Calculations on CdHgSeS [P3m1] (3 + 3 superlattice) with r2SCAN meta-GGA (remark: doubtful: the k-mesh, or the interpolation on it, may be too coarse) yield a density of states within about 0.4 eV of the Fermi level of 0.303 states/eV per atom.

Calculations on TiVMo₂Se₄Te₄ [P3m1] (1 + 1 superlattice) with r2SCAN+rVV10 yield an energy of formation of -0.63 eV per atom.

With DFT (PBEsol), we obtain for CoRuNiAl [P4/mmm] (2 + 2 superlattice) a net moment of 0.36 μB per atom.

With r2SCAN meta-GGA, we obtain for LaAg₂AlPb [P4/mmm] (2 + 2 superlattice) an energy of formation of -0.35 eV per atom.

Calculations on tetragonal BaO₂ with HSE06 hybrid DFT (remark: doubtful: two programs disagree under PBEsol) yield a hole mass (harmonic mean over directions) of 2.773 m_e.

With r2SCAN meta-GGA, we obtain for Rh8CuNi [P4/mmm] (1 + 1 superlattice) a density of states within about 0.4 eV of the Fermi level of 1.363 states/eV per atom.

Calculations on Cs₂CaMgSb₂ [P-4m2] with HSE06 hybrid DFT yield a hole mass (harmonic mean over directions) of 0.778 m_e.

Calculations on TaTiSi [P4/nbm] (2 + 2 superlattice) with HSE06 hybrid DFT yield an energy of formation of -0.73 eV per atom.